DFT results

Within transition-state theory on rev-vdW-DF2//r2SCAN+rVV10, the reaction AlCl3(g) → AlCl2* + Cl* (dissociative adsorption; AlCl2 goes to the N atom and Cl to the Ga atom) at two bonded surface atoms (bare Ga and bare N) on clean GaN(11-20) (1.14 nm² cell) (remark: r2SCAN+rVV10 missed its lab check on barriers) is found to have a log10 of the rate constant of crossing the barrier in s⁻¹ (from the adsorbed state, 700 °C) of 5.1, a log10 of the rate constant of crossing the barrier in s⁻¹ (from the adsorbed state, 900 °C) of 6.5 and a log10 of the rate constant of crossing the barrier in s⁻¹ (from the adsorbed state, 1100 °C) of 7.5.
A Ti atom (in C6H18N3Ti; bonded to 3 N, and to O of the surface) of the adsorbed product of the step O-H* + Ti(NMe2)4 → O-Ti(NMe2)3* + HNMe2 on surface-hydroxylated anatase TiO2(001) (4.7 OH_t/nm²) (surface concentration Γ = 0.78 nm⁻²) was studied in r2SCAN on r2SCAN+rVV10 geometries (remark: the real surface's full reconstruction is left out; the product may have lower forms), where its Bader charge of Ti (ground state) equals 2.04 e, its Bader charge of Ti (with the core hole, counting its charge) equals 1.78 e and its adsorbate's gain of Bader electrons with the core hole (which overstates the charge transfer) equals 0.19.
Within r2SCAN-D4/SMD//B3LYP-D4, the aqueous oxidation of the Si-Si bond of Si(BH3⁻)(SiH3)(OH)-SiH3 (a cluster model of silicon with boron) by peracetic acid (3 additional explicit water molecules, 1 M etchant, single-step oxidation) (remark: this method missed its lab check; the change with temperature is unreliable) is found to have a log10 of the Eyring rate per bond in s⁻¹ (80 °C, 1 mol/L of etchant) of 2.8.
N at the coincidence interface of Ir(111) with N-terminated WC-type TaN(0001) (areal solute density 1/1.02 nm⁻², commensurate 16:13 surface cells, θ = 13.9°, ε(TaN) = 2.7%, 2.7%) was studied in PBEsol (remark: the same calculation in r2SCAN missed its lab check; an idealized interface, with no sites tried inside the TaN; the fracture surfaces are metastable), where its Rice-Wang change in the work of separation per solute atom (negative if embrittling) (solute on the Ir fracture surface) equals -2.36 eV.
Within r2SCAN-D4//ωB97X-D3(BJ), gaseous MoH2(HCOO)Cp (remark: a ground state's spin is unsure) is found to have an energy of the singlet relative to the triplet of 0.8 kJ/mol.
Hf3Ni4Ge4 (Immm) (r2SCAN structure, axes a < b < c) was studied in LAK, where its mean Fermi velocity equals 3.77 ×10⁵ m/s.
CHCHC adsorbed on Si-terminated tetragonal WSi2(112) was studied in rev-vdW-DF2, where its net Bader charge on the adsorbate equals -2.23 e, its work function change on adsorption (one adsorbate per 1.24 nm²) equals -0.21 eV and its highest harmonic wavenumber of the adsorbate equals 3058 cm-1.
Within LC-ωPBE, a Si dangling bond (backed by three Si, a centre of the Pb family) near the interface of Si(001)/Si4O5N2 interface (0.9 Å into the Si from interface 1, total charge 0, reaction: Si• + HF → Si-F + H) (remark: one path at one site in one model; a route with other bond changes is lower; the released atom ends up bonded, not free; an end point may not be fully relaxed; more than one step, with one saddle converged; not checked against measurements) is found to have an energy of the transition state relative to the neutral dangling bond alone and HF in the gas of 1.85 eV.
Within r2SCAN+rVV10, the reaction O-H* + HfI4 → O-HfI3* + HI at a full inhibitor layer of butylphosphonic acid (bound by BuPO3H2 + OH* → PC4H10O3* + H2O; 3.4 per nm²) on a-SiO2 with an OH site density of 4.1 sites/nm² (surface cell area 1.45 nm²) (remark: an unconfirmed saddle; one patch of a glass that a learned potential made; the slab has a lower form) is found to have a reacting H-I distance at the transition state of 1.74 Å, a reacting Hf-O distance at the transition state of 2.21 Å, a reacting O-H distance at the transition state of 1.62 Å and a reacting Hf-I distance at the transition state of 3.06 Å.
The reaction Al* + 3 F* + SiH4(g) → Al vacancy + AlHF2(g) + SiH3F(g) at a top Al atom (originally bonded to 3 F and 3 O) on fluorinated α-Al2O3(0001) with 10.2×10¹⁴ F/cm² (rebuilt surface structure, A_cell = 1.37 nm²) was studied in HSE06-D3(BJ)//r2SCAN+rVV10 (remark: r2SCAN+rVV10 missed its lab check on which materials etch; the starting site has a lower form; the surface has many rebuilt forms, and lower ones may exist), where its overall reaction energy per atom removed equals 4.98 eV.
The As interstitial (As_i) in LiNbO3-type lithium tantalate was studied in DD-RSH-CAM (remark: a lower state may be missing; this method missed its lab check), where its transition level above valence band (-1/-3) equals 5.45 eV and its transition level below conduction band (-1/-3) equals 1.17 eV.
Within HSE06-D3(BJ)//r2SCAN+rVV10, the etch step (*Si)3Si(CH3) + H2O(g) → (*Si)3Si(OH) + CH4(g) (H2O replacing CH3) on Si(111), with one CH3 on each top Si atom (1.15 nm² cell) (remark: r2SCAN+rVV10 missed its lab check on barriers) is found to have an activation barrier (from the adsorbed state) of 2.85 eV, a transition-state energy (relative to the separated reactants) of 2.75 eV, a reverse barrier (from the adsorbed products) of 3.69 eV and an overall barrier (largest rise from any state to a later one, desorption included) of 2.85 eV.
Within ωB97X-D3(BJ), gaseous AlO(OH)⁻ (doublet, anion of: hydroxooxoaluminium) is found to have a shortest Al-O distance (center to ligand) of 1.642 Å, a longest Al-O distance (center to ligand) of 1.770 Å and a O-Al-O angle of 128 degrees.
gaseous InCl2(NiPr2) (name: dichloro(diisopropylamido)indium) was studied in binary-encounter-Bethe (BEB) theory on Hartree-Fock orbitals with an ωB97M-V threshold (remark: not checked against measurements), where its total electron-impact ionization cross section at 10 eV equals 0.306 Å², its total electron-impact ionization cross section at 12 eV equals 0.672 Å², its total electron-impact ionization cross section at 15 eV equals 2.90 Å², its total electron-impact ionization cross section at 20 eV equals 8.85 Å², its total electron-impact ionization cross section at 30 eV equals 17.5 Å² and its total electron-impact ionization cross section at 50 eV equals 25.1 Å².
the aqueous cleavage of the Si-N bond of Si(NHSiH3)2(OH)-NHSiH3 (a cluster model of silicon nitride) by HF2⁻ (3 further explicit waters, etchant at 1 mol/L, associative path) was studied in ωB97M-V/SMD//B3LYP-D4 (remark: this method missed its lab check), where its electronic energy of the product complex relative to the separated reactants equals -116.5 kJ/mol.
Within PBEsol ΔSCF on r2SCAN+rVV10 geometries, an F atom (bonded to C; one of 6 alike) of intact adsorbed hexafluoroacetylacetone (enol) on buckled-dimer Si0.5Ge0.5(100)p(2×2) surface without adsorbates (surface concentration Γ = 0.82 nm⁻²) (remark: its lab check passed, but had no case like this; one random arrangement of the alloy) is found to have a core-level F 1s binding energy (from the vacuum level of the adsorbate-free surface, calibrated to one measured line) of 692.86 eV.
Within scalar-relativistic LDA, a free pair of neutral sodium and titanium atoms (lowest-energy state found, with respect to the isolated atoms) (remark: not checked against measurements) is found to have an interaction energy (2.6 Å apart) of -0.936 eV.
Within RPBE//r2SCAN+rVV10, the reaction Hf(C2H5)3* + F* + Zn(C2H5)2(g) → Hf(C2H5)4* + ZnF(C2H5)(g) at a top Hf atom (originally bonded to 5 F and 1 O) on a-HfO2 with an areal fluorine density of 6.7×10¹⁴ cm⁻² (1.19 nm² supercell) (remark: not checked against measurements; a state may be metastable; one patch of a glass that a learned potential made; the surface is metastable, as it has a lower form) is found to have a reaction energy of the ligand's uptake of 2.56 eV.
the dissociation of LaCl3 into LaCl2 and Cl in the gas phase was studied in PBE0-D3(BJ)//ωB97X-D3(BJ) (remark: not checked against measurements), where its bond dissociation energy at 0 K equals 5.23 eV.
The reaction Si-F + H2O → Si-OH + HF of one molecule with one Si-F bond in fluorinated silicate glass (SiOF) containing 7 at.% F (Si36F8O68 cell) (scissile bond 1.59 Å, one site picked for a low-lying TS, Si reaction center bound to 1 F and 3 O, departing F bound to 1 Si) was studied in r2SCAN+rVV10 (remark: this method missed its lab check on reaction energies; the glass is a bond-switching model), where its reaction energy (from the free gas and the empty glass, with the by-product removed to the gas, negative if favourable) equals 0.29 eV.
Within r2SCAN, the Frank partial bounding an intrinsic stacking fault in gallium antimonide (GaSb) (F-43m) ((111) stacking fault bounded by 1/3⟨111⟩ partials running along ⟨110⟩, minimum-energy core found, arrayed dipoles with a core-to-core spacing of 18 Å) (remark: not checked against measurements) is found to have a prelogarithmic elastic factor of 0.293 eV/Å and an excess volume per unit length (mean of the Ga and Sb cores) of 3.5 Å³/Å.
Within LAK on r2SCAN geometries, an H atom (neighbours Ga at 1.57 Å (which has 3 O), In at 2.35 Å (5 O); nearest O at 2.48 and 2.73 Å) at an O vacancy holding two H (charge +2; as one H on metal and a hydroxyl; the missing O was bonded to 2 In and 1 Ga; nearest metals Ga at 1.8 Å, In at 2.4 Å, Zn at 2.9 Å, In at 3.0 Å and In at 3.7 Å) in amorphous InGaZnO4 cooled from the melt at 270 K/ps (remark: such values missed their lab check, which had only other elements; a learned potential made the glass) is found to have a quadrupole coupling C_Q of ²H of 0.090 MHz and a field-gradient asymmetry η of 0.02.
Within r2SCAN, chlorine on Ir sites in the IrAl(110) / Ta-terminated WC-type TaN(0001) coincidence interface (areal solute density 1/1.14 nm⁻², commensurate 9:16 surface cells, θ = 5.9°, ε(TaN) = -0.4%, -4.2%) (remark: this method missed its lab check; an idealized interface, with no sites tried inside the TaN; the host has moments that may be an artifact; the conductor would break within itself first) is found to have a Rice-Wang change in the work of separation per solute atom (negative if embrittling) (solute on the IrAl fracture surface) of -3.46 eV and a change in the work of separation per area (solute on the IrAl fracture surface) of -0.49 J/m².
the reaction Ru(EtCp)(dmpd)* → Ru(CH3C(CH)CHC(CH2)CH3)(EtCp)* + H* on Ru(0001) precovered with 1.3 (EtCp) per nm² (1.59 nm² cell, dmpd: 2,4-dimethylpentadienyl) was studied in harmonic transition-state theory on optB88-vdW//rev-vdW-DF2 (remark: the same calculation in rev-vdW-DF2 missed its lab check on clean surfaces' barriers; the barrier may be too high, as the path starts above the reactants' lowest state; any barrier to entering the layer is left out; may be too fast, as any rise to the separated fragments isn't counted), where its log10 of the reaction probability per collision from the gas (300 °C, if the layer doesn't block it) equals -0.3.
Within HSE06, wurtzite ZnO with Cd on 33.3% of the cation sites (stress-free, one quasi-random Zn32Cd16O48 cell) (remark: not checked against measurements) is found to have a static permittivity perpendicular to c (at fixed strain) of 8.82 and a static permittivity along c (at fixed strain) of 9.85.
Within transition-state theory on r2SCAN+rVV10, the reaction Ru(tmm)(CO)3 → Ru(tmm)(CO)2* + CO (Ru(tmm)(CO)3 = tricarbonyl(trimethylenemethane)ruthenium) at a full inhibitor layer of trimethoxy(propyl)silane (bound by Si(nPr)(OMe)3 + H* → SiC5H13O2* + CH4O; 1.6 per nm²) on a-Ta2O5 with an OH site density of 4.7 sites/nm² (in-plane cell area 1.27 nm², pressure of the gas 10 Pa) (remark: not checked against measurements; an unconfirmed saddle; one patch of a glass that a learned potential made; the slab has a lower form; with estimated vibrations) is found to have a Arrhenius activation energy of the reaction from the adsorbed state (250 °C) of 1.68 eV, a log10 of the prefactor of the reaction from the adsorbed state in s⁻¹ (250 °C) of 12.8, a log10 of the rate constant of the reaction from the adsorbed state in s⁻¹ (250 °C) of -3.4, a log10 of the reverse rate constant in s⁻¹ (250 °C) of 7.7 and a log10 of the reaction probability per collision (250 °C) of -15.3.
Within r2SCAN+rVV10//PBE0-D3(BJ), the gas-phase reaction Al(CH3)I2 → AlI2 + CH3 (remark: not checked against measurements) is found to have a reaction enthalpy at 298 K of 305.9 kJ/mol.
Within DD-PBE0 on HSE06 geometries, a C-for-N substitution complexed with a P-for-Si substitution (C_N–P_Si) in β-silicon nitride (P63/m) (charge -1, spin 1/2, on the N site with 3 Si at a mean 1.74 Å, about Cs symmetry, nucleus: Si with 4 N at 1.74 to 1.77 Å, 3.02 Å from the atom with the most spin) (remark: this charge is never the stable one; the isotropic part lacks core polarization) is found to have an isotropic ²⁹Si hyperfine coupling a of -29.7 MHz and an axial ²⁹Si hyperfine coupling b (A∥ = a + 2b) of -1.32 MHz.
gaseous In(allyl)Me (name: (allyl)(methyl)indium) was studied in binary-encounter-Bethe (BEB) theory on Hartree-Fock orbitals with an ωB97M-V threshold (remark: not checked against measurements), where its electron-impact ionization rate coefficient (Maxwellian electrons, kT = 2 eV) equals 1.1e-15 m³/s, its electron-impact ionization rate coefficient (Maxwellian electrons, kT = 3 eV) equals 5.9e-15 m³/s, its electron-impact ionization rate coefficient (Maxwellian electrons, kT = 5 eV) equals 2.8e-14 m³/s and its electron-impact ionization rate coefficient (Maxwellian electrons, kT = 10 eV) equals 1.2e-13 m³/s.
A Ga atom (bonded to 4 O at 1.82 to 1.95 Å) in non-crystalline In–Ga–Zn oxide with [In]:[Ga]:[Zn] = 1:1:2 (pristine structure from quench run 1) was studied in LAK on r2SCAN geometries (remark: such values missed their lab check; a learned potential made the glass), where its quadrupole coupling C_Q of ⁷¹Ga equals -21.1 MHz.
the gas-phase ligand exchange SiH(CH3)3 + BH3 → SiH2(CH3)2 + BH2CH3 was studied in transition-state theory with Eckart tunneling on r2SCAN-D4//ωB97X-D3(BJ) (remark: not checked against measurements), where its log10 of the rate constant in cm³ molecule⁻¹ s⁻¹ (100 °C, high-pressure limit) equals -19.1, its log10 of the rate constant in cm³ molecule⁻¹ s⁻¹ (200 °C, high-pressure limit) equals -18.0, its log10 of the rate constant in cm³ molecule⁻¹ s⁻¹ (300 °C, high-pressure limit) equals -17.2 and its log10 of the rate constant in cm³ molecule⁻¹ s⁻¹ (400 °C, high-pressure limit) equals -16.6.
selenium-substituted Zn0.67Mg0.33O in the wurtzite structure at an anion-site concentration of 8.33% (0 GPa, Zn32Mg16O44Se4 quasirandom supercell, single configuration, one polar domain) was studied in r2SCAN+rVV10 (remark: not checked against measurements), where its elastic constant C11 equals 191 GPa, its elastic constant C12 equals 110 GPa, its elastic constant C13 equals 98 GPa, its elastic constant C33 equals 190 GPa and its elastic constant C44 equals 40 GPa.